Computed values

Within DFT (PBEsol), CsErS2 (space group #166) is found to have a mean atomic volume of 27.7 Å³ per atom. Within r2SCAN+D3(BJ), a 2D sheet of Mg2NiBr6 (space group #12) (2 layers) is found to have an ionisation energy of 7.02 eV.